bare (010) surface of NiSi (space group Pnma, b < a and b < c), surface Ni atom (bonded to 4 Si, and to 2 C of the adsorbate; 0.2 Å above the adsorbate-free surface's top heavy atom) beside reacted MgCp2 (split into C5H5Mg (on Ni) and C5H5 (on Ni and Si)), coverage 0.89 per nm²
functional: RPBE ΔSCF on r2SCAN+rVV10 geometries
remark: its lab check passed, but had no case like this; the thin slab distorts; the surface is metastable, as it has a lower form; other products may be lower
Ni 2p3/2 relative binding energy (substrate line set to zero): -0.61 eV